DFT results

ordered Ga0.75Al0.25P in I-42m, Sn incorporated on the P sublattice, substitution level 1/16 | HSE (remark: doubtful: it includes the strain energy of another functional's geometry) | substitution energy: 2.7 eV
edgarite (Nb3FeS6) in P6322, Zn incorporated on the Fe sublattice, substitution level 1/4 | HSE | net spin moment of the cell: 2.69 μB | largest spin moment on one atom: 1.744 μB
TiMoCu(1 0 0) surface in P4/nmm, 4.7 Å thick film | r²SCAN+D3(BJ) | surface energy: 3.1 J/m2
HfZrPtTe6 in P3m1, neutral Te vacancy (site 3 of 6), 36-atom host supercell | rev-vdW-DF2 (remark: doubtful: the average over energy may be far from the value at the Fermi level itself, and can even change the other way) | density of states within about 0.4 eV of the Fermi level: 0.378 states/eV per atom